First-principles data

Task: estimate the transition-state theory on HSE06-D3(BJ)//r2SCAN+rVV10 result for Mo(CO)6 adsorbed on a full inhibitor layer of 1,2,4-triazole (bound by triazole + OH* → C2H2N3* + H2O; 3.4 per nm²) on amorphous SiO2 with 4.1 OH per nm² (1.45 nm² cell, gas at 10 Pa) (remark: not checked against measurements; one patch of a glass that a learned potential made; the slab has a lower form; with estimated vibrations).
Answer: log10(equilibrium coverage) of the molecularly adsorbed species at 250 °C, as a fraction of sites and with reactions neglected -7.3

Task: estimate the transition-state theory on HSE06-D3(BJ)//r2SCAN+rVV10 result for bis(ethylcyclopentadienyl)ruthenium adsorbed on a full inhibitor layer of CF3COOH (bound by CF3COOH + NH2* → C2O2F3* + NH3; 3.4 per nm²), less one molecule per cell, on amorphous Si3N4 with 4.3 NH2 and 4.3 NH per nm² (1.16 nm² cell, gas at 10 Pa) (remark: not checked against measurements; one patch of a glass that a learned potential made; the slab has a lower form; with estimated vibrations).
Answer: log10(equilibrium coverage) of the molecularly adsorbed species at 250 °C, as a fraction of sites and with reactions neglected -7.4

Q: What does transition-state theory on rev-vdW-DF2//r2SCAN+rVV10 give for C6H6 adsorbed on clean (110) facet of W (supercell area 1.13 nm², p_gas = 10 Pa) (remark: this method missed its lab check on desorption)?
A: The log10(equilibrium coverage) of the molecularly adsorbed species at 250 °C, as a fraction of sites and with reactions neglected is 0.0.

Q: What does transition-state theory on r2SCAN+rVV10 give for tetrakis(dimethylamido)titanium adsorbed on a full inhibitor layer of aniline (bound by aniline → C6H6N* + ½ H2; 1.9 per nm²), less one molecule per cell, on clean (0001) facet of Ru (supercell area 1.57 nm², p_gas = 10 Pa) (remark: not checked against measurements; with estimated vibrations)?
A: The log10(equilibrium coverage) of the molecularly adsorbed species at 250 °C, as a fraction of sites and with reactions neglected is 0.0.